Computed values

1. gaseous GeMe3I, name: iodotrimethylgermane: ωB97M-V//ωB97X-D3(BJ) I(5p) character of the attached electron's orbital after anion fragmentation 90 %, Ge(4p) character of the attached electron's orbital after anion fragmentation 6 %, RMS radius of the excess-electron orbital in the fragmented anion 1.9 Å
2. gaseous NH2I, name: iodoamine: ωB97M-V//ωB97X-D3(BJ) I(5p) character of the attached electron's orbital after anion fragmentation 97 %, RMS radius of the excess-electron orbital in the fragmented anion 1.6 Å